First-principles data

| Formula | Symmetry | Method | Remark | Calculated bandgap [eV] |
|---|---|---|---|---|
| Sc2Ta2W3Re2 | P-3m1 | r2SCAN+rVV10 | - | 0.00 |
| F$_{2}$H$_{12}$Sr$_{7}$ | P$\bar{6}$ | HSE06 | - | 4.59 |
| actinium nitride (AcN) | Fm$\bar{3}$m | HSE06 | - | 0.51 |
| Ni9Te8 | P-6m2 | r²SCAN | - | 0.00 |
| holmium oxyfluoride (HoOF) | Pnma | HSE06 | 4f levels left out | 7.24 |
| CeHfNO$_{2}$ | Pna2$_{1}$ | HSE06 | - | 3.34 |
| Al$_{3}$InSb$_{4}$ | Pmn2$_{1}$ | r2SCAN+rVV10 | - | 1.11 |
| BiSbO2S | P21/m | G0W0 with spin-orbit coupling | - | 2.01 |
| Mn2Si | Cmcm | HSE06 | - | 0.00 |
| Cl$_{5}$In$_{7}$Te$_{8}$ | P1 | HSE06 | - | 1.03 |
| AlGaO$_{6}$SiSr | P2$_{1}$/c | HSE06 | - | 5.97 |
| CsMoO$_{7}$Re | Cc | r2SCAN+U+rVV10 | - | 2.87 |